First-principles data

intermetallic Mn5Co (space group Cmmm, #65) was studied in PBEsol (remark: doubtful: the run may have ended in a false, metastable or unconverged electronic or spin state), where its atomic volume equals 10.2 Å3/atom.
Within PBEsol, intermetallic Ni8PdAu3 (space group P-6m2, #187) is found to have an atomic volume of 12.7 Å3/atom.
Within vdW-DF3-opt2, Al4InN2As3 (space group I-4m2, #119) is found to have an atomic volume of 17.9 Å3/atom.
AgRbCs4O2Se (space group P4/mmm, #123) was studied in HSE06, where its atomic volume equals 37.0 Å3/atom.
Within PBEsol, Ag5F4I (space group I4/m, #87) (+0.75% biaxial strain in the (001) plane) is found to have an atomic volume of 16.9 Å3/atom.
Within r2SCAN, LaTeSe2O (space group P4/nmm, #129) (+2.25% biaxial strain in the (001) plane) is found to have an atomic volume of 24.7 Å3/atom.
scandium gallium aluminum nitride (ScGaAl2N4) (space group C2/m, #12) was studied in PBEsol, where its atomic volume equals 9.3 Å3/atom.
Within r2SCAN, intermetallic Ba2Ni2Al (space group Immm, #71) is found to have an atomic volume of 26.5 Å3/atom.
aluminum hafnium niobium oxide (AlHf2NbO8) (space group I-4m2, #119) (-1.6% biaxial strain in the (001) plane) was studied in AM05, where its atomic volume equals 11.7 Å3/atom.
Within rev-vdW-DF2, Pb2SeTe (space group P4/nmm, #129) is found to have an atomic volume of 32.0 Å3/atom.
Ti2PtCuAl2 (space group P-6m2) (-0.8% uniaxial strain along [1-100]) was studied in EAM (force field), where its atomic volume equals 15.9 Å3/atom.
Within PET-MAD-S 1.6 (machine-learned potential), In5As3S3 (space group Pmm2) (+2.4% biaxial strain in the (010) plane) is found to have an atomic volume of 29.6 Å3/atom.